Crystal, Symmetry, System, Theory, Density of states within about 0.2 eV of the Fermi level [states/eV per atom]
MgY2Ga2, P4/mbm, "(100) surface, 11.0 Å film", vdW-DF3-opt2, 0.870